- AlH(N(CH₃)₂)* on Mo(110): RPBE//rev-vdW-DF2 (remark: the same calculation in rev-vdW-DF2 missed its lab check; a bond is so stretched that an adsorbate may be little more than its pieces) formation energy (against Al(s), CH4(g), NH3(g) and H2(g)) 1.17 eV
- an isolated pair of neutral Be and Mo atoms, lowest electronic state found: scalar-relativistic r2SCAN highest occupied orbital energy (0.35 Å apart) -4.58 eV, highest occupied orbital energy (0.4 Å apart) -4.67 eV, highest occupied orbital energy (0.45 Å apart) -4.86 eV, highest occupied orbital energy (0.5 Å apart) -4.91 eV, highest occupied orbital energy (0.6 Å apart) -4.41 eV, highest occupied orbital energy (0.7 Å apart) -4.21 eV
- NBN* → BN* + N* on Ru(101̄5): harmonic transition-state theory on rev-vdW-DF2 (remark: this method missed its lab check on barriers; the barrier may be too low, as DFT didn't follow the whole path) log10 of the forward rate constant in s⁻¹ (200 °C) 1.1, log10 of the forward rate constant in s⁻¹ (300 °C) 3.1, log10 of the forward rate constant in s⁻¹ (400 °C) 4.6, log10 of the backward rate constant in s⁻¹ (300 °C, per site at unit coverages) -2.3
- a-Ta₂O₅ with an OH site density of 4.7 sites/nm², (ethylcyclopentadienyl)(pyrrolyl)ruthenium adsorbed, 1.27 nm² supercell: rev-vdW-DF2//r2SCAN+rVV10 (remark: not checked against measurements; one patch of a glass that a learned potential made; the slab has a lower form) molecular adsorption energy (negative if bound) -1.77 eV
- 4H-SiC in P63mc, Co on Si's site, on the hexagonal site of Si, net spin 3 μB at charge 0 and 4 μB at charge -1, in a metastable form at charge 0: HISS + one-dimensional multiphonon theory with HSE06 coupling (remark: the spin is unsure; from an extrapolated curve; other routes probably dominate; such values missed their lab check badly, and real capture can be far faster) direct multiphonon capture cross-section at 300 K (hole capture at charge -1) 8.2e-16 cm²
- Cu atom dissolved interstitially in amorphous SiO₂, net charge +2, Fermi energy at midgap, cell average over ground-state sites: PBEsol on r2SCAN geometries (remark: not checked against measurements; a learned potential made the glass) solution energy (against bulk Cu) 5.13 eV, solution energy (against a free Cu atom) 1.06 eV
- gas-phase dissociative ionization e⁻ + c-C5F10 → C5F9 (SMILES F[C]1C(F)(F)C(F)(F)C(F)(F)C1(F)F) + F⁺ + 2 e⁻, parent molecule: decafluorocyclopentane: ωB97M-V//ωB97X-D3(BJ) thermochemical threshold energy at 0 K 22.20 eV
- Si in Fd3̄m, isotropic in-plane tensile strain, (100) orientation, out-of-plane lattice spacing optimized: DFT (PBEsol) mean in-plane true stress (at 0.8% biaxial strain) 1.32 GPa, mean in-plane true stress (at 2% biaxial strain) 3.18 GPa, mean in-plane true stress (at 4% biaxial strain) 5.93 GPa, mean in-plane true stress (at 6% biaxial strain) 8.24 GPa, mean in-plane true stress (at 8% biaxial strain) 10.1 GPa, mean in-plane true stress (at 10% biaxial strain) 11.6 GPa
- aqueous reaction between H₃PO₄ and Si(OH)₃-CH₂SiH₃ (a cluster analogue of SiC or SiCO) that breaks the Si–C linkage, 1 M etchant, +3 explicit H2O, dissociative route: ωB97M-V/SMD//B3LYP-D4 (remark: this method missed its lab check) Gibbs energy barrier at 25 °C (largest rise from the reactants or any minimum reached first) 147.5 kJ/mol, log10 of the Eyring rate per bond in s⁻¹ (25 °C, 1 mol/L of etchant) -13.0, log10 of the second-order Eyring rate constant per bond in L mol⁻¹ s⁻¹ (25 °C, dilute limit) -13.0
- wurtzite AlN with La on 16.7% of the cation sites, (0001) film at -3% biaxial strain, one quasi-random Al40La8N48 cell: r2SCAN+rVV10 effective coordination number of Al 3.9, mean bond length of Al 1.890 Å, effective coordination number of La 4.0, mean bond length of La 2.312 Å, effective coordination number of N 3.5, mean bond length of N 1.898 Å
- a shorted capacitor of tetragonal (P4mm) PbTiO3 (001) between Pt(001) electrodes, 16 cation planes thick, ending in TiO2 below and PbO above, fcc Pt strained to fit the film, abrupt single-domain model, at the bottom electrode: RPBE on r2SCAN+rVV10 geometries (remark: the same calculation in r2SCAN+rVV10 missed its lab check; a band edge is near the Fermi level in r2SCAN+rVV10, so carriers may spill into the film; includes any change in the interface's bonding) change in the electron barrier on polarization switching (pointing away from the electrode minus toward it) 0.87 eV
- homogeneous gas-phase silylation step RhCl(CO)₂ + SiHCl₃ → Rh(SiCl₃)(CO)₂ + HCl: r2SCAN-D4 on a saddle from the learned potential OrbMol-v2 (remark: not checked against measurements; DFT didn't confirm this saddle) transition-state electronic energy relative to the separated reactants (singlet path) 117.9 kJ/mol
- Mg on In's site near the interface of amorphous HfO2 on amorphous In2O3, 3.0 Å into the amorphous In2O3 from interface 1: TASK (remark: one site in one model; a metastable level in HSE06; the glass itself may hold the carrier; the same calculation in HSE06 missed its lab check) transition level above valence band of amorphous In2O3 (0/-1) 0.58 eV
- atomic nitrogen adsorbed on Si-terminated Mo₅Si₃(110): rev-vdW-DF2 net Bader charge on the adsorbate -1.52 e, work function change on adsorption (one adsorbate per 1.01 nm²) 0.06 eV, highest harmonic wavenumber of the adsorbate 540 cm-1
- H:Si₀.₅Ge₀.₅(100)-2×1 with both atoms of every dimer singly H-terminated, band of the Ge-H stretch of GeH bonded to two Ge and Si (one mode per cell) at the reacting site after the step Si-H* + Hf(NMe2)4 → Si-Hf(NMe2)3* + HNMe2, cell area 1.2 nm²: rev-vdW-DF2 (remark: one random arrangement of the alloy; the product may have lower forms) mean length of the stretching bonds 1.564 Å
- alpha-quartz SiO2 in P3221, interstitial H next to interstitial O, charge +1, atom: Si with 4 O at 1.58 to 1.76 Å, 2.5 Å from the defect: HSE06 ΔSCF on r2SCAN geometries (remark: such values missed their lab check; the frozen core may make Si's shifts 10 to 20% too large) core-level Si 2p binding-energy shift (relative to the perfect crystal) 1.71 eV
- the gas-phase dissociation WCl5(OiPr)⁻ → WCl5 + OiPr⁻: ωB97M-V//ωB97X-D3(BJ) (remark: not checked against measurements; far from the other functionals) dissociation energy at 0 K 5.00 eV
- PH₃ neutral loss (AlH₂(PH₃)⁻ → AlH₂⁻, gas phase): ωB97M-V//ωB97X-D3(BJ) (remark: not checked against measurements) dissociation energy at 0 K 0.28 eV
- the gas-phase dissociative ionization e⁻ + InCl2(PH3) → InCl(PH3)⁺ + Cl + 2 e⁻: ωB97M-V//ωB97X-D3(BJ) (remark: not checked against measurements) thermochemical threshold energy at 0 K 10.43 eV
- Gd-doped wurtzite AlN with Gd on 25% of cation sites, cell and ions relaxed to zero stress, single Al₃₆Gd₁₂N₄₈ SQS cell: DFT (r2SCAN) (remark: the same calculation in r2SCAN+rVV10 missed its lab check) optical permittivity perpendicular to c 5.13, optical permittivity along c 5.20
- CaCu₅ in P6/mmm: DFT (PBEsol) (remark: not checked against measurements) Fermi surface area summed over both spins 32.8 Å⁻², mean Fermi velocity 8.09 ×10⁵ m/s, density of states at the Fermi level 0.389 states/(eV atom)
- CHCCHCO on Si-terminated CoSi₂(111): rev-vdW-DF2 (remark: this method missed its lab check) adsorption energy (negative if bound) -3.16 eV, formation energy (against CH4(g), H2O(g) and H2(g)) 5.42 eV
- reaction TiCp2* → Ti(Cp)* + (Cp)* on Al-terminated Al3Ti(110): rev-vdW-DF2 (remark: this method missed its lab check; a bond is so stretched that an adsorbate may be little more than its pieces) activation barrier from the adsorbed reactant 0.12 eV
- Cu self-diffusion along the coincidence interface of Cu(111) with Ti(0001), matched at 4:3 surface cells, rotated by 30°, Ti strained by -0.6% and -0.6%: DFT (r2SCAN) (remark: this method missed its lab check; an idealized interface; may depend on the cell's width) formation energy of the Cu self-interstitial 1.90 eV